Computed values

With MACE-MPA-0 (machine-learned potential), we obtain for S substituting for O (site 8 of 9) in CaGeO3 wollastonite (P-1) (1 in 18) a ΔE_sub of 3.09 eV.